Simulation summary

LDA predicts that carbon-doped HfO$_{2}$, monoclinic P21/c polymorph, 6.25% cation-site doping (unstressed, disorder represented by a single Hf$_{30}$C$_{2}$O$_{64}$ quasirandom cell) has a direction-averaged clamped-strain static permittivity of 16.3, a smallest principal component of the clamped static dielectric tensor of 14.3, an intermediate principal static dielectric constant (strain-clamped) of 16.9 and a highest principal component of the static clamped-strain permittivity of 17.6.
r2SCAN gives Er-doped monoclinic ZrO$_{2}$ (P21/c) with Er on 6.25% of cation sites and charge-compensating vacancies on 1.56% of O sites (epitaxially strained to the (001) plane of the polar phase at -2% biaxial strain, in its own lowest-energy orientation, single Zr$_{30}$Er$_{2}$O$_{63}$ SQS) (remark: not checked against measurements) a direction-averaged clamped-strain static permittivity of 18.7, a static relative permittivity perpendicular to the film plane, strain held fixed, long axis along the normal and twofold axis lying in the plane of 16.2, a mean optical dielectric constant of 4.79, a smallest principal component of the clamped static dielectric tensor of 16.0, an intermediate principal static dielectric constant (strain-clamped) of 19.6 and a highest principal component of the static clamped-strain permittivity of 20.4.
PBEsol gives the polar Pca2₁ phase of HfO$_{2}$ with 12.5 cat.% Ti (unstressed, disorder represented by a single Hf$_{28}$Ti$_{4}$O$_{64}$ quasirandom cell) a direction-averaged clamped-strain static permittivity of 26.8, a static dielectric constant along the long a axis at fixed strain of 23.5, a clamped static relative permittivity along b of 29.8 and a static relative permittivity ε$_{r}$ along the polar c-axis at constant strain of 27.2.
r2SCAN gives silicon-doped HfO$_{2}$, monoclinic P21/c polymorph, 6.25% cation-site doping (epitaxially strained to the (001) plane of the polar phase at 0% biaxial strain, in its own lowest-energy orientation, single Hf$_{30}$Si$_{2}$O$_{64}$ SQS) (remark: not checked against measurements) a direction-averaged clamped-strain static permittivity of 17.7, a static relative permittivity perpendicular to the film, strain fixed, long and twofold axes in-plane of 20.6, a mean optical dielectric constant of 4.47, a smallest principal component of the clamped static dielectric tensor of 15.0, an intermediate principal static dielectric constant (strain-clamped) of 17.4 and a highest principal component of the static clamped-strain permittivity of 20.8.
PBEsol gives tetragonal Hf$_{0.5}$Zr$_{0.5}$O$_{2}$:Ce (P42/nmc, Ce at 6.25% of cations) (epitaxially strained to the (001) plane of the polar phase at -2% biaxial strain, in its own lowest-energy orientation, single Hf$_{15}$Zr$_{15}$Ce$_{2}$O$_{64}$ SQS) (remark: the same calculation in r2SCAN+rVV10 missed its lab check) a direction-averaged clamped-strain static permittivity of 43.4, a clamped static out-of-plane κ for a fourfold axis lying in the film plane of 56.4, a smallest principal component of the clamped static dielectric tensor of 21.0, an intermediate principal static dielectric constant (strain-clamped) of 52.6 and a highest principal component of the static clamped-strain permittivity of 56.5.
PBEsol gives Al-doped monoclinic Hf$_{0.5}$Zr$_{0.5}$O$_{2}$ (P21/c) with Al on 12.5% of cation sites and charge-compensating vacancies on 3.12% of O sites (epitaxially strained to the (001) plane of the polar phase at +2% biaxial strain, in its own lowest-energy orientation, single Hf$_{14}$Zr$_{14}$Al$_{4}$O$_{62}$ SQS) (remark: not checked against measurements) a direction-averaged clamped-strain static permittivity of 19.0, a static relative permittivity perpendicular to the film, strain fixed, long and twofold axes in-plane of 20.7, a mean optical dielectric constant of 4.89, a smallest principal component of the clamped static dielectric tensor of 16.5, an intermediate principal static dielectric constant (strain-clamped) of 19.1 and a highest principal component of the static clamped-strain permittivity of 21.5.
PBEsol gives Er-doped tetragonal (P42/nmc) HfO$_{2}$ with Er on 6.25% of cation sites and compensating vacancies on 1.56% of O sites (unstressed, disorder represented by a single Hf$_{30}$Er$_{2}$O$_{63}$ quasirandom cell) (remark: the same calculation in r2SCAN+rVV10 missed its lab check; linear only in small fields; functionals disagree widely) a direction-averaged clamped-strain static permittivity of 60.0, a smallest principal component of the clamped static dielectric tensor of 21.2, an intermediate principal static dielectric constant (strain-clamped) of 78.6 and a highest principal component of the static clamped-strain permittivity of 80.2.
LDA gives perovskite SrTiO3 with 1 Y for Ti and 1 F for O in 8 formula units (lowest arrangement found, stress-free, space group P1, pseudocubic axes a ≤ b ≤ c, single domain at 0 K and fixed strain) (remark: the same calculation in r2SCAN+rVV10 missed its lab check; the cell is polar, so this may be a frozen ferroelectric's response; omits the quantum motion that keeps real SrTiO3 non-polar) an average static dielectric constant of 62.8, an ε$_{a}$(0) of 76.8, an ε$_{b}$(0) of 62.1 and a total (ionic + electronic) dielectric constant in the c direction of 49.4.
PBEsol predicts that Ba-doped monoclinic Hf$_{0.5}$Zr$_{0.5}$O$_{2}$ (P21/c) with Ba on 3.12% of cation sites and charge-compensating vacancies on 1.56% of O sites (epitaxially strained to the (111) plane of the polar phase at +3% biaxial strain, in its own lowest-energy orientation, single Zr$_{16}$Hf$_{15}$BaO$_{63}$ SQS) (remark: not checked against measurements) has a direction-averaged clamped-strain static permittivity of 21.1, an out-of-plane static permittivity at fixed strain, long axis about 55° and twofold axis about 55° from the film normal, with the normal inside the obtuse monoclinic angle of 21.6, a mean optical dielectric constant of 5.25, a smallest principal component of the clamped static dielectric tensor of 17.2, an intermediate principal static dielectric constant (strain-clamped) of 22.2 and a highest principal component of the static clamped-strain permittivity of 23.9.
r²SCAN+rVV10 predicts that polar Pca2₁ ZrO$_{2}$ containing Gd on 6.25% of cation sites together with compensating O-site vacancies on 1.56% of O sites ((001) growth plane, 0% biaxial strain, disorder represented by a single quasi-random Zr$_{30}$Gd$_{2}$O$_{63}$ supercell) (remark: not checked against measurements) has a direction-averaged clamped-strain static permittivity of 26.5, a low-frequency dielectric constant along the growth direction at constant strain of 31.4, a mean optical dielectric constant of 4.98, a static dielectric constant along the long a axis at fixed strain of 21.2, a clamped static relative permittivity along b of 27.0 and a static relative permittivity ε$_{r}$ along the polar c-axis at constant strain of 31.4.
PBEsol gives o-Hf$_{0.25}$Zr$_{0.75}$O$_{2}$ (Pca2₁, polar) with 6.25% of O sites vacant and uncompensated (unstressed, disorder represented by a single Zr$_{24}$Hf$_{8}$O$_{60}$ quasirandom cell) (remark: not checked against measurements) a direction-averaged clamped-strain static permittivity of 25.8, a mean optical dielectric constant of 6.73, a static dielectric constant along the long a axis at fixed strain of 22.6, a clamped static relative permittivity along b of 27.6 and a static relative permittivity ε$_{r}$ along the polar c-axis at constant strain of 27.2.
r2SCAN gives Er-doped monoclinic HfO$_{2}$ (P21/c) with Er on 12.5% of cation sites and charge-compensating vacancies on 3.12% of O sites (unstressed, disorder represented by a single Hf$_{28}$Er$_{4}$O$_{62}$ quasirandom cell) a direction-averaged clamped-strain static permittivity of 17.4, a smallest principal component of the clamped static dielectric tensor of 15.1, an intermediate principal static dielectric constant (strain-clamped) of 17.8 and a highest principal component of the static clamped-strain permittivity of 19.3.
r²SCAN+rVV10 gives the P21/c phase of ZrO$_{2}$ (+2% biaxial strain relative to the polar phase's (101) plane, lowest-energy orientation for this phase) (remark: not checked against measurements) a direction-averaged clamped-strain static permittivity of 20.4, a static permittivity normal to the film (at fixed strain, with its long axis at about 45° to the film's normal, its twofold axis in the film's plane and the normal within its obtuse angle) of 22.4, a mean optical dielectric constant of 5.04, a smallest principal component of the clamped static dielectric tensor of 18.4, an intermediate principal static dielectric constant (strain-clamped) of 20.0 and a highest principal component of the static clamped-strain permittivity of 22.9.
LDA gives TiO$_{2}$ in the anatase structure ((001) film at +3% biaxial strain, space group P41212, the ideal anatase cell's axes a ≤ b, single domain at 0 K and fixed strain) (remark: the same calculation in r2SCAN+rVV10 missed its lab check) an average static dielectric constant of 96.1, a static dielectric constant ε$_{s}$ normal to the film plane of 27.9, an ε$_{a}$(0) of 130, an ε$_{b}$(0) of 130 and a total (ionic + electronic) dielectric constant in the c direction of 27.9.
PBEsol predicts that perovskite SrTiO3 with 4 Y for Sr and 4 Al for Ti in 8 formula units (one quasi-random cell, stress-free, space group P1, pseudocubic axes a ≤ b ≤ c, single domain at 0 K and fixed strain) (remark: the same calculation in r2SCAN+rVV10 missed its lab check; the cell is polar, so this may be a frozen ferroelectric's response; omits the quantum motion that keeps real SrTiO3 non-polar) has an average static dielectric constant of 48.5, an ε$_{a}$(0) of 55.1, an ε$_{b}$(0) of 44.9 and a total (ionic + electronic) dielectric constant in the c direction of 45.5.
PBEsol predicts that Ruddlesden-Popper Ca2ZrO4 ((001) film at +2% biaxial strain, space group Pbca, the ideal Ruddlesden-Popper cell's axes a ≤ b, single domain at 0 K and fixed strain) (remark: not checked against measurements) has an average static dielectric constant of 25.9, a static dielectric constant ε$_{s}$ normal to the film plane of 14.4, an ε$_{a}$(0) of 31.7, an ε$_{b}$(0) of 31.7 and a total (ionic + electronic) dielectric constant in the c direction of 14.4.
PBEsol gives monoclinic Hf$_{0.5}$Zr$_{0.5}$O$_{2}$, space group P21/c, with Sc on 6.25% and W on 3.12% of cation sites (unstressed, disorder represented by a single Zr$_{15}$Hf$_{14}$Sc$_{2}$WO$_{64}$ quasirandom cell) a direction-averaged clamped-strain static permittivity of 20.0, a smallest principal component of the clamped static dielectric tensor of 16.2, an intermediate principal static dielectric constant (strain-clamped) of 20.7 and a highest principal component of the static clamped-strain permittivity of 22.9.
r²SCAN+rVV10 predicts that monoclinic (P21/c) ZrO2 with Sc on 6.25% of the cation sites and compensating vacancies on 1.56% of the O sites (clamped to the polar phase's (001) plane at +2% biaxial strain, in its own lowest orientation, one quasi-random Zr30Sc2O63 cell) (remark: not checked against measurements) has a direction-averaged clamped-strain static permittivity of 19.2, a static relative permittivity perpendicular to the film, strain fixed, long and twofold axes in-plane of 21.4, a mean optical dielectric constant of 4.81, a smallest principal component of the clamped static dielectric tensor of 16.5, an intermediate principal static dielectric constant (strain-clamped) of 19.7 and a highest principal component of the static clamped-strain permittivity of 21.4.
r²SCAN+rVV10 gives the polar Pca2₁ phase of HfO$_{2}$ with 12.5 cat.% Sn (unstressed, disorder represented by a single Hf$_{28}$Sn$_{4}$O$_{64}$ quasirandom cell) a direction-averaged clamped-strain static permittivity of 20.9, a static dielectric constant along the long a axis at fixed strain of 18.1, a clamped static relative permittivity along b of 22.3 and a static relative permittivity ε$_{r}$ along the polar c-axis at constant strain of 22.4.
PBEsol gives an anatase-type TiO$_{2}$–SnO$_{2}$ superlattice with (100) stacking (1 and 1 cation planes in turn, stress-free, space group Pmma, the ideal anatase cell's axes, single domain at 0 K and fixed strain) (remark: the same calculation in r2SCAN+rVV10 missed its lab check) an average static dielectric constant of 64.6, an out-of-plane ε$_{s}$ of 74.6, an ε$_{a}$(0) of 74.6, an ε$_{b}$(0) of 105 and a total (ionic + electronic) dielectric constant in the c direction of 13.9.
PBEsol gives the P21/c phase of HfO$_{2}$ (-3% biaxial strain relative to the polar phase's (111) plane, lowest-energy orientation for this phase) (remark: not checked against measurements; the monoclinic phase is strongly distorted) a direction-averaged clamped-strain static permittivity of 19.7, a static out-of-plane κ at fixed strain, long axis ≈55° and twofold axis ≈55° from the film normal, normal within its acute angle of 19.2, a mean optical dielectric constant of 4.94, a smallest principal component of the clamped static dielectric tensor of 15.1, an intermediate principal static dielectric constant (strain-clamped) of 19.2 and a highest principal component of the static clamped-strain permittivity of 24.7.
LDA gives tetragonal (P42/nmc) Hf$_{0.5}$Zr$_{0.5}$O$_{2}$ doped with Y on 6.25% of the cation sites, with compensating vacancies on 1.56% and uncompensated vacancies on 3.12% of the O sites (unstressed, disorder represented by a single Hf$_{15}$Zr$_{15}$Y$_{2}$O$_{61}$ quasirandom cell) (remark: the same calculation in r2SCAN+rVV10 missed its lab check) a direction-averaged clamped-strain static permittivity of 37.2, a smallest principal component of the clamped static dielectric tensor of 23.3, an intermediate principal static dielectric constant (strain-clamped) of 41.1 and a highest principal component of the static clamped-strain permittivity of 47.2.
r²SCAN+rVV10 predicts that the tetragonal P42/nmc phase of ZrO$_{2}$ with Gd (6.25% of cation sites) and Ga (6.25% of cation sites), charge-balanced by vacancies on 3.12% of the O sublattice (unstressed, disorder represented by a single Zr$_{28}$Gd$_{2}$Ga$_{2}$O$_{62}$ quasirandom cell) (remark: this method missed its lab check) has a direction-averaged clamped-strain static permittivity of 31.0, a smallest principal component of the clamped static dielectric tensor of 27.8, an intermediate principal static dielectric constant (strain-clamped) of 29.2 and a highest principal component of the static clamped-strain permittivity of 36.0.
HSE06 gives monoclinic (P21/c) Hf0.5Zr0.5O2 with Ga on 18.8% of the cation sites and compensating vacancies on 4.69% of the O sites (stress-free, one quasi-random Hf13Zr13Ga6O61 cell) (remark: the cell is held, and may deform if free) a direction-averaged clamped-strain static permittivity of 17.2, a smallest principal component of the clamped static dielectric tensor of 15.7, an intermediate principal static dielectric constant (strain-clamped) of 17.7 and a highest principal component of the static clamped-strain permittivity of 18.3.